ErPdSb (space group F-43m) by r2SCAN → compression modulus 100 GPa